DFT results

trigonal CdMgSSe in P3m1, #156, biaxial ε$_∥$ = +1.5%, (0001) plane by DFT (PBEsol) => energy difference ΔE with respect to the unstrained lattice 2.914 meV atom⁻¹, avg. in-plane stress (+ = tension) 1.242 GPa
tetragonal MgIn$_2$O$_4$ (magnesium indium oxide) in I4/mmm, #139 by MACE-MPA-0 (machine-learned potential) => volume 12.1 Å³/atom
AuAgHg2 in Pmm2 by MACE-MPA-0 (machine-learned potential) (remark: without LO-TO splitting) => highest-frequency Γ mode without LO–TO splitting 108 cm^-1
tetragonal potassium lanthanum vanadium oxide (KLaV$_2$O$_6$) in P4/mmm, #123 by MACE-MPA-0 (machine-learned potential) => C$_{44}$ 82.95 GPa
tetragonal InHF$_2$ in P4/mmm, #123 by DFT (PBE) => lowest optical phonon frequency at Γ (imaginary shown as negative) 50.85 cm^-1, average high-frequency dielectric constant 2.786
AgY3S3TeSe in P-6 by DFT (PBEsol) => E$_f$ -1.15 eV atom⁻¹
tetragonal CoSi (cobalt monosilicide) in P4/mmm, #123 by LDA (VWN) => electronic density of states near the Fermi level (within about 0.2 eV) 0.768 states/eV per atom, degree of spin polarisation around E$_F$ -5.53 %, highest spin magnetic moment among all atomic sites 0.287 Bohr magnetons
Sc8InGaAl2N12 in P-1, -3% biaxial strain in the (001) plane by r2SCAN meta-GGA (remark: doubtful) => static k value 36.0